Calculated properties

formula  space group  method  result
BaSrGa4O8  Imm2  DFT (r2SCAN)  stiffness coefficient c44 41.7 GPa; stiffness coefficient c55 36.6 GPa; stiffness coefficient c66 42.8 GPa
Hg4 Mg1 S5  I-4m2  r2SCAN+rVV10 and r2SCAN  stiffness coefficient c11 87.1 GPa; stiffness coefficient c12 42.9 GPa; stiffness coefficient c13 56.5 GPa; stiffness coefficient c33 69.6 GPa; stiffness coefficient c44 21.5 GPa; stiffness coefficient c66 8.0 GPa